- an O vacancy near the interface of amorphous HfO2 on monolayer MoS2, 5.2 Å into the amorphous HfO2 from interface 1, at a site bonded to 4 Hf: TASK (remark: one site in one model; one charge is only metastable; a nearby site is lower; a lower state of another sort isn't counted; not converged with the cell's size; a lower structure may be missing; the same calculation in HSE06 missed its lab check) trap energy above the valence band of 1L MoS$_2$, +2/+1 transition 3.31 eV, trap energy above the valence band of 1L MoS$_2$, +2/0 transition 2.97 eV
- S vacancy in the near-interface region of amorphous Al$_2$O$_3$ on a single MoS$_2$ layer, 1.5 Å into the monolayer MoS2 from interface 2, at a site bonded to 3 Mo: HISS (remark: one site in one model; the same calculation in HSE06 missed its lab check) trap energy above the valence band of 1L MoS$_2$, +1/0 transition 0.12 eV